Computed values

Task: estimate the r²SCAN result for hydrogen interstitial in a-InGaZnO4 (charge +1, H bonded to an O whose In neighbours lie at 2.15, 2.25, 2.51 Å, next O at 1.83 Å from the H) (remark: a learned potential made the glass; this method's wavenumbers just missed their lab check).
Answer: harmonic vibrational frequency of the O-H stretch 3241 cm^-1, oxygen–hydrogen bond length 0.991 Å and H Bader charge 0.61 e

Q: What does r²SCAN give for hydrogen interstitial (H_i) in a-In-Ga-Zn-O with In:Ga:Zn = 3:2:1 (charge +1, H bonded to an O whose In neighbours lie at 2.19, 2.24, 2.41 Å, next O at 1.64 Å from the H) (remark: a learned potential made the glass; this method's wavenumbers just missed their lab check)?
A: The harmonic vibrational frequency of the O-H stretch is 3004 cm^-1, the oxygen–hydrogen bond length is 1.001 Å and the H Bader charge is 0.61 e.

Task: estimate the r²SCAN result for interstitial H in amorphous In-Ga-Zn oxide (In:Ga:Zn = 3:1:2) (charge -1, as a hydroxyl whose O is bonded to In at 2.15 Å, In at 2.17 Å, Zn at 2.25 Å, with the next O 2.21 Å from H) (remark: a learned potential made the glass; this method's wavenumbers just missed their lab check).
Answer: harmonic vibrational frequency of the O-H stretch 3670 cm^-1, oxygen–hydrogen bond length 0.970 Å and H Bader charge 0.60 e

Q: What does r²SCAN give for H_i in a-Ga-Zn-O (Ga:Zn = 1:1) (q = +1, O–H group with O–Ga = 1.85, 1.88 Å and H···O = 1.52 Å to the next O) (remark: a learned potential made the glass; this method's wavenumbers just missed their lab check)?
A: The harmonic vibrational frequency of the O-H stretch is 2518 cm^-1, the oxygen–hydrogen bond length is 1.028 Å and the H Bader charge is 0.64 e.